Computed values

[DFT-r2SCAN] monoclinic Na₂SnGeF₄Br₂ (space group Pm) (remark: doubtful: the cell and its end members may not have kept one structure): mixing energy relative to NaSnF₂Br and NaGeF₂Br in the P21/m structure = 2.297 meV atom⁻¹